First-principles data

Crystal; Symmetry; System; Functional; Remark; E_f [eV]
tetragonal HfNi9Si2; P4/mmm; neutral Ni vacancy (site 2 of 4), 48-atom supercell, elemental reference states; MS-B86bl; doubtful: it includes the strain energy of another functional's geometry; 1.79
orthorhombic Rb7Au5O2; Immm; neutral O vacancy, 28-atom supercell, elemental reference states; LDA; doubtful: it includes the strain energy of another functional's geometry; 3.75
orthorhombic Zr4VC2N3; Imm2; neutral N vacancy (site 1 of 3), 30-atom supercell, elemental reference states; PBEsol; -; 2.42
tetragonal In4NAs3; P-4m2; neutral N self-interstitial, 32-atom supercell, elemental reference states; vdW-DF2; doubtful: it includes the strain energy of another functional's geometry; 1.56